Computed values

a Si dangling bond (backed by three C) with added NH2 near the interface of nitrided SiO2 on the polar faces of 4H-SiC (0.7 Å into the 4H-SiC from interface 1, the Si face, (0001), of 4H-SiC against nitrided SiO2) was studied in HISS (remark: one site in one model; a metastable level in HSE06; a lower structure may be missing; the passivant also bonds to other atoms; its rebonding leaves an atom further out short of a bond; its depth differs with its charge; the same calculation in HSE06 missed its lab check), where its (+2/+1) charge transition level above the VBM of 4H-SiC equals 2.00 eV.
Within TASK, a near-interface carbon interstitial in Al2O3/4H-SiC(0001) (0.7 Å into the amorphous Al2O3 from interface 1, the Si face, (0001), of 4H-SiC against Al2O3, bonded to 1 C + 3 Si at charge +2, bonded to 4 Si at charge -2) (remark: one site in one model; a metastable level in HSE06; includes a wider rearrangement of the stack; its depth differs with its charge; the same calculation in HSE06 missed its lab check) is found to have a (+2/+1) charge transition level above the VBM of 4H-SiC of 2.48 eV.